Simulation summary

Within one-shot HSE06 on r²SCAN+rVV10 orbitals and geometries, a freestanding (-111)-oriented monoclinic Hf0.5Zr0.5O2 (P21/c) thin film with a thickness of 6 cation layers (Hf and Zr in alternate planes, bare, doped with 2 La for Hf and 1 O vacancy per 44 Å² cell, dopants in the second cation layer) (remark: not checked against measurements; includes a move of the O vacancy to the surface) is found to have a ΔE_sol(La) (hex. La2O3 in, monoclinic HfO2 out) of 0.623 eV per La.